Computed values

Crystal & Symmetry & Case & Method & Remark & Defect formation energy [eV] \\
\hline
InAl$_5$N$_5$P & Cm & neutral nitrogen vacancy (site 4 of 5), 36-atom cell, from the pure elements & r²SCAN+SOC & - & 2.85 \\
TiFe$_2$Ga & Fm$\bar{3}$m & neutral antisite gallium on the titanium sublattice, 32-atom cell, from the pure elements & r²SCAN+rVV10 & doubtful & 0.57 \\
Ca$_4$Ni$_3$Bi$_8$ & P$\bar{4}$m2 & neutral bismuth vacancy (site 1 of 4), 30-atom cell, from the pure elements & DFT-LDA & doubtful: it includes the strain energy of another functional's geometry & 1.11 \\
Sc$_3$In$_2$Al$_3$N$_8$ & P2/m & neutral indium vacancy (site 2 of 2), 32-atom cell, from the pure elements & HSE06 hybrid DFT & doubtful: it includes the strain energy of another functional's geometry & 6.11 \\